We ran r2SCAN meta-GGA on a (103) slab of CaNi2As2 (I4/mmm, tetragonal) (no spin) and found that its surface formation energy is 0.7 J m⁻².
We ran r2SCAN meta-GGA on a (111) slab of Fe2TiSi (Fm-3m, cubic) (no spin) (remark: may be polar) and found that its surface formation energy is 3.5 J m⁻².
When a (10-17) slab of ordered MgSe0.8S0.2 (R-3m, rhombohedral) is calculated with r2SCAN meta-GGA, the surface formation energy is 0.5 J m⁻².
When a (131) slab of VCr2C2 (Cmcm, orthorhombic) (no spin) is calculated with DFT (PBEsol), the surface formation energy is 2.7 J m⁻².
We ran r2SCAN meta-GGA on a (121) slab of ZnNi2O4 (I41/a, tetragonal) and found that its surface formation energy is 1.4 J m⁻².
When a (100) slab of BeAlH5 (P21, monoclinic) is calculated with r2SCAN meta-GGA, the surface formation energy is 0.4 J m⁻².
When a (10-10) slab of NdVGe3 (P63/mmc, hexagonal) is calculated with r2SCAN meta-GGA, the surface formation energy is 1.1 J m⁻².
When a (110) slab of Li2AgSb (F-43m, cubic) is calculated with r2SCAN meta-GGA, the surface formation energy is 0.5 J m⁻².
We ran r2SCAN meta-GGA on the (111) surface of Zr2Rh5Ga (P4/mmm) and found that its surface formation energy is 2.3 J m⁻².
We ran r2SCAN+rVV10 on a (010) slab of Ac3SiTe2 (Fddd, orthorhombic) and found that its surface formation energy is 0.7 J m⁻².
We ran r2SCAN meta-GGA on a (10-10) slab of Sc2Fe3Al (P63/mmc, hexagonal) and found that its surface formation energy is 1.9 J m⁻².
When a (102) slab of V3Ru4Si (P4/mmm, tetragonal) is calculated with r2SCAN meta-GGA, the surface formation energy is 2.7 J m⁻².
When a (010) slab of Ca2BiMnO6 (P-1, triclinic) is calculated with r2SCAN meta-GGA, the surface formation energy is 0.8 J m⁻².
When a (310) slab of Pb3SnTe4 (P4/mmm, tetragonal) is calculated with r2SCAN+rVV10, the surface formation energy is 0.4 J m⁻².
When a (013) slab of Th2Si3 (Imm2, orthorhombic) is calculated with r2SCAN meta-GGA, the surface formation energy is 1.1 J m⁻².
When a (1-11) slab of P4O7Se (P-1, triclinic) is calculated with r2SCAN+D4, the surface formation energy is 0.1 J m⁻².